Simulation summary

Ga2SiSe [I-42d] / DFT (PBEsol) / elastic Debye temperature 323.6 K
TaMo [Pmmm], (001) surface, 11.4 Å film / DFT-LDA (remark: doubtful: it includes the strain energy of another functional's geometry) / surface energy 3.09 J/m2
RbZnP [P63/mmc] / PET-OMat-S (machine-learned potential) / shear modulus (Hill average) 22.54 GPa / Young's modulus (Hill average) 55.55 GPa / elastic constant C11 99.37 GPa / elastic constant C12 29.27 GPa / elastic constant C13 8.52 GPa / elastic constant C33 47.66 GPa
SrPdIn [P-62m] / HISS / theoretical band gap 0.00 eV